Computed values

formula	space group	case	method	remark	result
BaSiS3	C2/m	-	EV93	-	mean electronic relative permittivity 4.438; long-wavelength refractive index (mean over directions) 2.107
TaAu3S3Te	R3m	-	GGA-PBEsol	doubtful	mean electronic relative permittivity 8.220; long-wavelength refractive index (mean over directions) 2.867
CaIn2Se4	P-42m	-	GGA-PBEsol	doubtful	mean electronic relative permittivity 5.991; long-wavelength refractive index (mean over directions) 2.448
Ba2BiCl (barium bismuth chloride)	R-3m	-	GGA-PBEsol	doubtful	mean electronic relative permittivity 8.530; long-wavelength refractive index (mean over directions) 2.921
Pb4ZnS5 (lead zinc sulfide)	I4	-	GGA-PBEsol	doubtful	mean electronic relative permittivity 14.63; long-wavelength refractive index (mean over directions) 3.825
Sc2In3AlN6 (scandium indium aluminum nitride)	P3m1	-	AK13	-	mean electronic relative permittivity 7.798; long-wavelength refractive index (mean over directions) 2.792; birefringence (extraordinary less ordinary index) -0.006
Fr2KScCl6 (francium potassium scandium chloride)	Fm-3m	-	GGA-PBEsol	-	mean electronic relative permittivity 2.918; onset of strong absorption (10 per μm) 4.370 eV; reflectance at 589 nm 9.171 %; refractive index at 589 nm 1.869; extinction coefficient at 589 nm 0.000; refractive index at 193 nm 1.723
Al5PAs3Sb	C222	ordered C2 structure with 40% unlike-atom pairs	GGA-PBEsol	doubtful	mean electronic relative permittivity 9.924; long-wavelength refractive index (mean over directions) 3.150
Cs2USe4	I4/mmm	-	PBEsol+U	doubtful	mean electronic relative permittivity 8.636; long-wavelength refractive index (mean over directions) 2.939
Ba3SnS4 (barium tin sulfide)	Pmm2	-	GGA-PBEsol	doubtful	mean electronic relative permittivity 7.157; long-wavelength refractive index (mean over directions) 2.675
Sc6UO12	R-3	-	N12	-	mean electronic relative permittivity 5.139; long-wavelength refractive index (mean over directions) 2.267
InYAl2N4 (indium yttrium aluminum nitride)	P3m1	-	AK13	-	mean electronic relative permittivity 5.255; long-wavelength refractive index (mean over directions) 2.292